{"formula": "interstitial fluorine in amorphous indium gallium zinc oxide (In:Ga:Zn = 3:2:1)", "case": "at a site where it rests at charge -1 as a fluoride ion, with F bonded to Ga at 2.04 Å, Zn at 2.22 Å, In at 2.26 Å, Fermi level at the conduction band minimum, against ½F2", "xc": "HSE06", "remark": "a learned potential made the glass; not checked against measurements; one site in one model", "formation energy at charge -1 [eV]": -3.10}
{"formula": "acac adsorbed on Ru(10-11)", "case": "acac: acetylacetonate", "xc": "r2SCAN+rVV10//rev-vdW-DF2", "remark": "the same calculation in rev-vdW-DF2 missed its lab check", "reaction energy to form it from the gases CH4, H2O and H2 [eV]": 3.27}
{"formula": "amorphous InGaZnO4 containing an F_i defect", "case": "site where it relaxes to a fluoride ion in charge state -1, F coordinated to two In atoms at 2.10 and 2.23 Å, EF at the CBM, relative to ½F2", "xc": "HSE06 (relaxed in HSE06)", "remark": "a learned potential made the glass; not checked against measurements; one site in one model", "formation energy at charge -1 [eV]": -3.16}
{"formula": "PFO adsorbate on Rh(111)", "xc": "r2SCAN+rVV10//rev-vdW-DF2", "remark": "the same calculation in rev-vdW-DF2 missed its lab check; the slab's lower magnetic state isn't used", "formation energy (gas-phase reference states: H2O, PH3, HF, H2) [eV]": -2.82}
{"formula": "H adatom on Si-terminated NbSi2(10-12)", "xc": "r2SCAN+rVV10//rev-vdW-DF2", "remark": "the same calculation in rev-vdW-DF2 missed its lab check", "E_f [reference species: H2(g)] [eV]": -0.54}
{"formula": "CH2C(N)CH2O adsorbate on Cu(111)", "xc": "r2SCAN+rVV10//rev-vdW-DF2", "remark": "the same calculation in rev-vdW-DF2 missed its lab check", "formation energy (gas-phase reference states: CH4, NH3, H2O, H2) [eV]": 4.89}
{"formula": "CCC(C)O adsorbed on Mo(110)", "xc": "optB88-vdW//rev-vdW-DF2", "remark": "the same calculation in rev-vdW-DF2 missed its lab check", "reaction energy to form it from the gases CH4, H2O and H2 [eV]": 4.44}
{"formula": "interstitially incorporated H close to where the HfO2/SiO2 stack meets a strained Si0.75Ge0.25(001) layer pseudomorphic to Si", "case": "1.6 Å into the amorphous SiO2 from interface 1, the upper (001) face of Si0.75Ge0.25 against SiO2, bonded to 1 O at charge +1, bonded to 1 Si at charge -1, Fermi level at the VBM of Si0.75Ge0.25, against H2 molecules", "xc": "r2SCAN", "remark": "one site in one model; a lower state of another sort isn't counted; its depth differs with its charge; not checked against measurements", "formation energy of the defect with charge q = +1 [eV]": 1.52}
{"formula": "TaNCl adsorbed on the nitrogen-terminated (10-11) face of epsilon-phase TaN", "xc": "optB88-vdW//rev-vdW-DF2", "remark": "the same calculation in rev-vdW-DF2 missed its lab check", "formation energy relative to Ta(s), HCl(g), NH3(g) and H2(g) [eV]": -3.25}
{"formula": "interstitial oxygen in amorphous indium gallium zinc oxide (In:Ga:Zn = 4:1:1)", "case": "averaged over sites, EF = CBM, ½O2 reference", "xc": "HSE06", "remark": "a learned potential made the glass; not checked against measurements, and a related check on crystals missed", "formation energy at charge 0 [eV]": 0.76, "formation energy at charge -2 [eV]": -0.62}
{"formula": "CCHC adsorbate on Ir(211)", "xc": "r2SCAN+rVV10//rev-vdW-DF2", "remark": "the same calculation in rev-vdW-DF2 missed its lab check", "formation energy ΔEf with respect to gaseous CH4 and H2 [eV]": 3.42}
{"formula": "F interstitial in amorphous Ga-Zn-O (Ga:Zn = 2:1)", "case": "at a site where it rests at charge -1 as a fluoride ion, with F bonded to Ga at 1.87 Å, Fermi level at the conduction band minimum, against ½F2", "xc": "HSE06 (relaxed in HSE06)", "remark": "a learned potential made the glass; not checked against measurements; one site in one model", "formation energy at charge -1 [eV]": -3.58}
{"formula": "Co(CO)3 on the mixed aluminum/cobalt-terminated CoAl (110) surface", "xc": "r2SCAN+rVV10//rev-vdW-DF2", "remark": "the same calculation in rev-vdW-DF2 missed its lab check; the slab's lower magnetic state isn't used", "formation energy relative to Co(s), CH4(g), H2O(g) and H2(g) [eV]": 4.25}
{"formula": "CNH2 on the Al-terminated (110) surface of Al3Ti", "xc": "rev-vdW-DF2", "remark": "this method missed its lab check", "reaction energy to form it from the gases CH4, NH3 and H2 [eV]": 1.65}
{"formula": "Rh(acac)(CO) adsorbed on Si-terminated MnP-type RhSi(011) (axes b < a < c)", "case": "acac: acetylacetonate", "xc": "RPBE//rev-vdW-DF2", "remark": "the same calculation in rev-vdW-DF2 missed its lab check", "formation energy relative to Rh(s), CH4(g), H2O(g) and H2(g) [eV]": 7.14}
{"formula": "Mo(NH3)(PF3)2* on the Mo/N-terminated β-Mo2N(001) surface", "xc": "rev-vdW-DF2", "remark": "this method missed its lab check; some starts fell apart, so it may be short-lived", "ΔEf (vs. Mo(s), HF(g), PH3(g), NH3(g), H2(g)) [eV]": -5.48}
{"formula": "C2/Al3Sc(111) adsorption system (Al/Sc-terminated, 13.8 Al/nm² preadsorbed)", "case": "periodic surface cell of 1.16 square nanometres", "xc": "r2SCAN+rVV10//rev-vdW-DF2", "remark": "the same calculation in rev-vdW-DF2 missed its lab check on clean surfaces", "formation energy ΔEf with respect to gaseous CH4 and H2 [eV]": 3.98}
{"formula": "SiC on the Si-terminated (110) surface of Mo3Si", "xc": "rev-vdW-DF2", "remark": "this method missed its lab check", "reaction energy to form it from the gases CH4, SiH4 and H2 [eV]": 1.39}
{"formula": "TiN", "sg": "No. 225", "case": "neutral N-site vacancy", "xc": "r2SCAN", "remark": "not checked against measurements", "formation energy referenced to N2 [eV]": 3.01}
{"formula": "interstitial oxygen in amorphous indium gallium zinc oxide (In:Ga:Zn = 1:3:6)", "case": "at a site where it rests at charge 0 as a peroxide ion, with O bonded to Ga at 1.94 Å, Ga at 1.97 Å, Zn at 2.35 Å, and O bonded to Zn at 2.06 Å, Zn at 2.32 Å, Zn at 2.49 Å, Fermi level at the conduction band minimum, against ½O2", "xc": "HSE06", "remark": "a learned potential made the glass; not checked against measurements, and a related check on crystals missed; one site in one model", "formation energy at charge 0 [eV]": 1.19, "formation energy at charge -2 [eV]": -1.66}
{"formula": "interstitial O2 molecule in a-InGaZnO of composition In:Ga:Zn = 10:1:1", "case": "at a site beside a void where it rests at charge 0 as a triplet O2 molecule, with O bonded to In at 2.61 Å, and O bonded to Zn at 2.40 Å, Fermi level at the conduction band minimum, against O2 gas", "xc": "HISS", "remark": "a learned potential made the glass; not checked against measurements, and a related check on crystals missed; without dispersion; one site in one model", "formation energy at charge 0 [eV]": 1.64, "formation energy at charge -1 [eV]": 0.59, "formation energy at charge -2 [eV]": -0.31}
{"formula": "Al(CH3CH(CH2)CH3)(CH2CHCH2) adsorbate on NiAl(110) with mixed Al/Ni termination", "xc": "RPBE//rev-vdW-DF2", "remark": "the same calculation in rev-vdW-DF2 missed its lab check", "formation energy with Al(s), CH4(g) and H2(g) as reference states [eV]": 6.42}
{"formula": "an O vacancy near the interface of amorphous HfO2 on monolayer WSe2", "case": "3.5 Å into the amorphous HfO2 from interface 2, at a site bonded to 4 Hf, Fermi level at the VBM of monolayer WSe2, against O2 molecules", "xc": "HISS", "remark": "one site in one model; not converged with the cell's size; not checked against measurements", "formation energy of the defect with charge q = +1 [eV]": 4.52}
{"formula": "interstitial H near the a-Al2O3/a-InGa3Zn2O8 interface", "case": "3.0 Å inside a-InGa3Zn2O8 from interface 2, coordinated by 1 O (q = +1) or by 1 Ga and 1 In (q = -1), EF = EV of a-InGa3Zn2O8, H2 molecule reference", "xc": "HSE06", "remark": "one site in one model; not converged with the cell's size; not checked against measurements", "formation energy of the defect with charge q = -1 [eV]": 4.45}